compound & symmetry & case & functional & remark & result \\
\hline
polar orthorhombic Hf$_{0.5}$Zr$_{0.5}$O$_{2}$ doped with 3.12% Ca (cation-site basis) with both compensating (1.56%) and uncompensated (1.56%) vacancies on the O sites & - & fully relaxed (zero stress), one Zr$_{16}$Hf$_{15}$CaO$_{62}$ SQS realization, single ferroelectric domain, Voigt axes 1 ∥ long lattice vector and 3 ∥ P counted from fluorite & HSE06 hybrid DFT & not checked against measurements & elastic constant C44 84 GPa; elastic constant C55 76 GPa; elastic constant C66 115 GPa \\
Sb diffusion along the (11$\bar{2}$2)[1$\bar{1}$00] symmetric tilt grain boundary in hcp Ru & - & - & DFT (PBEsol) & the same calculation in r2SCAN missed its lab check & migration barrier of the pair of substitutional Sb and a vacancy on Ru sites (along [1-100]) 2.29 eV; migration barrier of the pair of substitutional Sb and a vacancy on Ru sites (along [11-2-3]) 1.88 eV \\
alpha-alumina & R$\bar{3}$c & nitrogen–gallium defect pair (NO–GaAl), charge +2, spin 1/2, about C1 symmetry, nucleus: O with 1 N at 1.44 Å and 3 Al at 1.87 to 2.15 Å, 1.44 Å from the atom with the most spin & HSE06 hybrid DFT & - & isotropic ¹⁷O hyperfine coupling a -7.05 MHz; axial ¹⁷O hyperfine coupling b (A∥ = a + 2b) -14.5 MHz; quadrupole coupling eQVzz/h of ¹⁷O -13.3 MHz; field-gradient asymmetry η 0.38; net spin on the atom (in its Voronoi cell) 0.064 electrons; net s spin on the atom (in its PAW sphere) 0.001 electrons \\
monoclinic (P21/c) HfO2 with Sn on 6.25% of the cation sites & - & clamped to the polar phase's (001) plane at 0% biaxial strain, in its own lowest orientation, one quasi-random Hf30Sn2O64 cell & r²SCAN+rVV10 & not checked against measurements & mean static permittivity (at fixed strain) 17.2; static permittivity normal to the film (at fixed strain, with its long axis along the film's normal and its twofold axis in the film's plane) 14.6; mean optical permittivity 4.60; lowest principal static permittivity (at fixed strain) 14.2; middle principal static permittivity (at fixed strain) 18.4; highest principal static permittivity (at fixed strain) 19.0 \\
zincblende gallium arsenide & F$\bar{4}$3m & vacancy–tin defect pair (VGa–SnGa), charge 0, spin 1, about Cs symmetry, nucleus: As with 3 Ga at 2.44 to 2.46 Å, with the most spin & HSE06 hybrid DFT & probably depends on the cell's size & net spin on the atom (in its Voronoi cell) 0.406 electrons; net s spin on the atom (in its PAW sphere) 0.019 electrons; net p spin on the atom (in its PAW sphere) 0.206 electrons \\
diamond (carbon) & - & substitutional lithium (LiC), charge 0, spin 3/2, about C3v symmetry, nucleus: C with 4 C at 1.53 to 1.55 Å, 4.52 Å from the atom with the most spin, mean of 6 alike & PBEsol on HSE06 geometries & - & isotropic ¹³C hyperfine coupling a 7.96 MHz; axial ¹³C hyperfine coupling b (A∥ = a + 2b) 1.71 MHz; net spin on the atom (in its Voronoi cell) 0.037 electrons \\
oxygen vacancy near the Al$_{2}$O$_{3}$/GaN(0001) interface & - & Ga-face (0001) GaN/a-Al$_{2}$O$_{3}$ interface 1, 4.8 Å into the Al$_{2}$O$_{3}$ & TASK & one site in one model; a lower state of another sort isn't counted; a lower structure may be missing; the same calculation in HSE06 missed its lab check & transition level above valence band of GaN (+2/0) 1.43 eV \\
O vacancy with added NH near the interface of SiO2 on the polar faces of GaN & - & Ga-face (0001) GaN/a-SiO$_{2}$ interface 1, 0.7 Å into the SiO$_{2}$ & HSE06 hybrid DFT & one site in one model; shallow levels aren't counted & stable charge with the Fermi level at the VBM of GaN 2 e; stable charge with the Fermi level at the CBM of GaN 0.00 e \\
reactant complex of the gas-phase abstraction MoHCp(CO)3 + CH3 → MoCp(CO)3 + CH4 & - & doublet state & r²SCAN-D4//ωB97X-D3(BJ) & not checked against measurements & enthalpy at 298 K relative to the separated reactants -3.1 kJ/mol \\
wurtzite beryllium oxide & - & fluorine incorporated on the oxygen sublattice (FO), μ$_{tot}$(q = -1) = 0 μB, μ$_{tot}$(q = -2) = 1 μB & HSE06 hybrid DFT & one charge is never the lowest (negative U); such barriers missed their lab check, and real ones can be far lower & classical capture barrier from the configuration-coordinate curves (electron capture at charge -1) 0.40 eV \\
amorphous In-Ga oxide (In:Ga = 1:1) & - & Ga atom (bonded to 4 O; 3.98 Å from the defect) at an O vacancy (charge +2; the missing O was bonded to 1 In and 2 Ga; nearest metals Ga at 2.2 Å, Ga at 2.3 Å, In at 2.5 Å, Ga at 2.8 Å and Ga at 3.6 Å) & r2SCAN meta-GGA & such values missed their lab check; a learned potential made the glass & quadrupole coupling C_Q of ⁷¹Ga 8.3 MHz; field-gradient asymmetry η 0.77 \\
the aqueous cleavage of the Si-O bond of Si(OH)3-OTi(OH)3 (a cluster model of a silicate of Ti) by acid hydrolysis with H3O⁺ & - & 3 further explicit waters, etchant at 1 mol/L, associative path & r²SCAN-D4/SMD//B3LYP-D4 & this method missed its lab check; the change with temperature is unreliable; the metal has fewer neighbors than in many solids, so may react far more easily than its film; the metal may hold too few waters; forms with a further bridge, which can be much lower, were left out & log10 of the Eyring rate per bond in s⁻¹ (80 °C, 1 mol/L of etchant) 4.0; log10 of the Eyring rate per bond in s⁻¹ (160 °C, 1 mol/L of etchant) 3.6 \\
HCHO* → HCO* + H* on the Si/Ti-terminated C54-TiSi$_{2}$(131) surface (lattice parameters a < b < c) & - & - & rev-vdW-DF2 & this method missed its lab check & activation barrier from the adsorbed reactant 0.78 eV; energy of the transition state relative to the gas-phase reactant -1.52 eV \\
OsAl & Pm-3m & He trapped at a vacancy of Os & RPBE on rescaled r²SCAN geometries & not checked against measurements & log10 of the vacancies per host atom needed to trap half of the He (100 °C) -45.6; log10 of the vacancies per host atom needed to trap half of the He (400 °C) -25.2; log10 of the vacancies per host atom needed to trap half of the He (800 °C) -15.8 \\
Si–N bond scission by aqueous HF/HCl in the SiN_x model cluster Si(NH$_{2}$)F$_{2}$-NHSiH$_{3}$ & - & associative route in 1 M pre-associated etchant with 3 extra explicit solvent waters & ωB97M-V/SMD//B3LYP-D4 & this method missed its lab check; the change with temperature is unreliable; probably overstates the barrier, as another protonated group would leave first; ωB97M-V's Si-N barriers are far below those from measured etch rates & Gibbs energy barrier at 80 °C (largest rise from the reactants or any minimum reached first) 61.0 kJ/mol; log10 of the Eyring rate per bond in s⁻¹ (80 °C, 1 mol/L of preassociated etchant) 3.8 \\
P substituting for Al at the coincidence interface of IrAl(110) with Ta-terminated WC-type TaN(0001) & - & one solute atom per 1.14 nm², matched at 9:16 surface cells, rotated by 5.9°, TaN strained by -0.4% and -4.2% & DFT (PBEsol) & the same calculation in r2SCAN missed its lab check; an idealized interface, with no sites tried inside the TaN; the conductor would break within itself first & Rice-Wang change in the work of separation per solute atom (negative if embrittling) (solute on the IrAl fracture surface) -0.56 eV \\